According to r2SCAN meta-GGA, AgPd$_2$Fe in P4/mmm has a mean interband ε2 from 800 to 2500 nm of 28. At the r2SCAN meta-GGA level, Ti$_2$HfSe in Cmcm shows a mean interband ε2 from 800 to 2500 nm of 40. At the r2SCAN meta-GGA level, PtHf$_2$N in Cmcm shows a mean interband ε2 from 800 to 2500 nm of 31. At the r2SCAN meta-GGA level, Zn$_2$Ag$_2$Y in I4/mmm shows a mean interband ε2 from 800 to 2500 nm of 39. According to r2SCAN meta-GGA, AlGaCa in Pnma has a mean interband ε2 from 800 to 2500 nm of 27. At the r2SCAN meta-GGA level, GaIrHf in Pnma shows a mean interband ε2 from 800 to 2500 nm of 36. At the r2SCAN meta-GGA level, Nb2MnCo9 in P4/mmm shows a mean interband ε2 from 800 to 2500 nm of 50. At the r2SCAN meta-GGA level, Fe$_4$CrTa$_5$ in P4/mmm shows a mean interband ε2 from 800 to 2500 nm of 34. According to r2SCAN meta-GGA, YSc6S8 in Fm-3m has a mean interband ε2 from 800 to 2500 nm of 4.6. At the r2SCAN meta-GGA level, ErCoIn5 in P4/mmm shows a mean interband ε2 from 800 to 2500 nm of 31. According to r2SCAN meta-GGA, Pd$_4$RhFe$_4$ in I4/mmm has a mean interband ε2 from 800 to 2500 nm of 35. At the r2SCAN+rVV10 level, ZrCaSb$_2$ in R$\bar{3}$m shows a mean interband ε2 from 800 to 2500 nm of 17. At the r2SCAN meta-GGA level, Zn$_2$Ru$_4$HfGe in P4/mmm shows a mean interband ε2 from 800 to 2500 nm of 34. At the r2SCAN meta-GGA level, RuHf$_6$Sb$_2$ in P$\bar{6}$2m shows a mean interband ε2 from 800 to 2500 nm of 34. At the r2SCAN meta-GGA level, CrCo2Ni in P4/mmm shows a mean interband ε2 from 800 to 2500 nm of 39. At the r2SCAN meta-GGA level, CoPd3Pt4 in I4/mmm shows a mean interband ε2 from 800 to 2500 nm of 63. According to r2SCAN meta-GGA, Pt$_4$Pd$_2$Nb in C2/m has a mean interband ε2 from 800 to 2500 nm of 66. At the r2SCAN meta-GGA level, RhNiLa$_2$ in Amm2 shows a mean interband ε2 from 800 to 2500 nm of 27. According to r2SCAN meta-GGA, Ni$_4$Ca$_2$Ge$_3$As in P4mm has a mean interband ε2 from 800 to 2500 nm of 20. According to r2SCAN meta-GGA, TiPt2Zn in I4/mmm has a mean interband ε2 from 800 to 2500 nm of 34. At the r2SCAN meta-GGA level, SnZn$_2$Sr$_2$Si in P$\bar{6}$m2 shows a mean interband ε2 from 800 to 2500 nm of 10. According to r2SCAN meta-GGA, Ga$_2$Au$_5$Ag$_5$ in C2/m has a mean interband ε2 from 800 to 2500 nm of 46. According to r2SCAN meta-GGA, PtPdBa$_2$ in P2$_1$/m has a mean interband ε2 from 800 to 2500 nm of 21. At the r2SCAN meta-GGA level, Y$_8$CP$_3$Se$_4$ in R$\bar{3}$m shows a mean interband ε2 from 800 to 2500 nm of 3.5.